First-principles data

| Compound | Space group | System | Method | Result |
|---|---|---|---|---|
| Pt2Bi3Br2 | R-3m | - | r²SCAN+D4 | volume 27.2 Å³ per atom |
| rhombohedral barium orthoarsenate | R-3m | neutral missing O atom, O-rich chemical potentials | r2SCAN | formation energy 2.99 eV |
| CaC2-type barium peroxide | - | Cs substituting for Ba | the study of a defect (r²SCAN, against HSE06's band edges, with one trapped carrier's self-interaction removed) | defect's formation energy in mid-gap, under the growth that favours it -0.04 eV |
| monoclinic Ba₂LaTaO₆ | P2₁/c | - | HSE06 | volume 16.1 Å³ per atom |